Simulation summary

r2SCANh predicts that NaBeSb (P63/mmc) has a magnetic moment per atom of 0.00 Bohr magnetons per atom.
DFT (r2SCAN) gives LaNiP (P6₃/mmc, No. 194) a magnetic moment per atom of 0.00 Bohr magnetons per atom.
hybrid DFT (HSE06) gives Sr₂CaMoO₆ (P2₁/c, No. 14) a magnetic moment per atom of 0.00 Bohr magnetons per atom.
r2SCAN+rVV10 gives ZnBeSe₂ (Pna2₁, No. 33) a magnetic moment per atom of 0.00 Bohr magnetons per atom.
DFT (r2SCAN) gives Ta2NbC2 (R-3m) a magnetic moment per atom of 0.00 Bohr magnetons per atom.
r2SCAN+U gives Nd8AlCr7O24 (P-1) (remark: 4f moments left out) a magnetic moment per atom of 0.07 Bohr magnetons per atom.
DFT (r2SCAN) predicts that Ba2Al7Si (P4mm) has a magnetic moment per atom of 0.00 Bohr magnetons per atom.
DFT (r2SCAN) gives MgPdCd (P6₃/mmc, No. 194) a magnetic moment per atom of 0.00 Bohr magnetons per atom.
DFT (r2SCAN) gives Zr2Ir (Fd-3m) a magnetic moment per atom of 0.00 Bohr magnetons per atom.
DFT (r2SCAN) gives Ca₂Ni₁₆Ga (R3m, No. 160) a magnetic moment per atom of 0.43 Bohr magnetons per atom.
DFT (r2SCAN) predicts that AuTi₅N₄ (P6₃/mmc, No. 194) has a magnetic moment per atom of 0.00 Bohr magnetons per atom.
r2SCAN0 gives Hf₇MoO₁₆ (Fm3̄m, No. 225) a magnetic moment per atom of 0.00 Bohr magnetons per atom.
DFT (r2SCAN) predicts that Zr3CuGa3 (Cmcm) has a magnetic moment per atom of 0.00 Bohr magnetons per atom.
DFT (r2SCAN) predicts that Sc₂Ru₁₂P₇ (P6̄, No. 174) has a magnetic moment per atom of 0.00 Bohr magnetons per atom.
DFT (r2SCAN) predicts that hexagonal gallium(III) phosphide has a magnetic moment per atom of 0.00 Bohr magnetons per atom.
r2SCAN+rVV10 predicts that Sc₂BiSe (P6̄m2, No. 187) has a magnetic moment per atom of 0.00 Bohr magnetons per atom.